At the r²SCAN+rVV10 level, Bi4O4I3Cl [Amm2] shows an electron mass (along a) of 0.25 m_e, an electron mass (along b) of 0.25 m_e and an electron mass (along c) of 3.7 m_e.